DFT results

When orthorhombic FeAl3Si2(001)/cubic KCl(100) is calculated with r2SCAN+rVV10, the shortest nearest-neighbor distance across the interface is 2.48 angstrom and the interface dipole Δ is 2.85 eV.
We ran r2SCAN+rVV10 on P-3m1 La2O2S(0001) on P63/mmc MoS2(0001) and found that its work of separation is 0.413 J/m², its shortest nearest-neighbor distance across the interface is 2.99 angstrom and its interface dipole Δ is -0.310 eV.
When antifluorite Na2Te(110) with a monoclinic MoTe2(001) overlayer is calculated with r2SCAN+rVV10 with HSE06 band edges (remark: this method failed a lab check: a barrier's change between two metals on one substrate), the Schottky barrier height for electrons is 1.96 eV and the Schottky barrier height for holes is 0.758 eV.
We ran HSE06 with spin–orbit coupling on MgS0.0625Te0.9375/Hg0.0625Mg0.9375Te on CdTe(001) and found that its conduction band offset (second layer relative to the first layer) is -0.0377 eV, its valence band offset (first layer relative to the second layer) is -0.0938 eV, its theoretical band gap Eg of the first layer is 2.81 eV and its theoretical band gap Eg of the second layer is 2.68 eV.
Experiment gives the interface of GaN with SiO2 a valence band offset of 2.4 eV (GaN's edge is the higher, ALD film, XPS) and a conduction band offset of 3.6 eV (SiO2's edge is the higher, MBE film, in situ XPS/UPS). When I-42d SiO2(101) on F-43m GaN(110) is calculated with r2SCAN+rVV10 with HSE06 band edges, the valence band offset (film relative to the substrate) is -1.92 eV and the conduction band offset (film relative to the substrate) is 2.90 eV.
We ran r²SCAN on a Ni/a-HfO2 gate stack (remark: a learned potential made the glass) and found that its Φm of the separated electrode is 4.34 eV and its unrelaxed interfacial separation energy per unit area is 2.05 J/m².
When Cmcm TiSi2(010) on R-3c ScBO3(10-14) is calculated with r2SCAN+rVV10 (remark: this method failed a lab check: work of separation), the work of separation is 1.15 J/m².
When an α-CaF2(111)/cubic AgCl(100) stack, coincidence cell 2 is calculated with r2SCAN+rVV10 with HSE06 band edges, the valence band offset (film relative to the substrate) is -3.74 eV and the conduction band offset (film relative to the substrate) is 3.40 eV.
When a hexagonal BN(0001)/orthorhombic Si2N2O(010) stack is calculated with r2SCAN+rVV10 with HSE06 band edges, the valence band offset (film relative to the substrate) is 0.803 eV and the conduction band offset (film relative to the substrate) is -0.331 eV.
We ran r²SCAN on LiKSi4N6 in Cm, monoclinic and found that its volume per atom is 10.8 Å³/atom.
When a-Si0.6Y0.4O1.31N0.33 on top of 4H-SiC is calculated with r2SCAN with hybrid band edges (remark: a learned potential made the glass), the valence band discontinuity (barrier for holes) is 1.44 eV.
When Os3Hf2Ge in R-3m, rhombohedral is calculated with r²SCAN, the in-plane strain for the best match to a 4H-SiC(0001) substrate without symmetry breaking is 0.5 %, the minimum matching area on 4H-SiC(0001) within 2% lattice mismatch is 25 Å², the misfit strain for the best simple symmetry-preserving match to 4H-SiC(0001) is 0.5 % and the misfit strain for the best simple match to 4H-SiC(0001) is 0.5 %.
When Fm-3m SrO(100) on Pnma Ba3GeO(010), fit 2 is calculated with r2SCAN+rVV10 with HSE06 band edges, the valence band offset (film relative to the substrate) is -3.40 eV and the conduction band offset (film relative to the substrate) is 0.790 eV.
When Im-3m Nb(100) on Fm-3m SrS(100) is calculated with r2SCAN+rVV10, the shortest nearest-neighbor distance across the interface is 2.64 angstrom and the interface dipole Δ is 1.60 eV.
We ran r2SCAN+rVV10 on WTe3O12 in P-1, triclinic and found that its theoretical electronic band gap is 2.57 eV.
We ran r2SCAN with HSE06 band edges on CdSe(10-10) contacted by NbC (remark: this method failed a lab check: a barrier's change between two contacts on one III–V crystal; this method failed a lab check: a barrier's change between two nitrides or other such compounds on Si or Ge) and found that its Schottky barrier height for electrons is -0.479 eV and its Schottky barrier height for holes is 1.89 eV.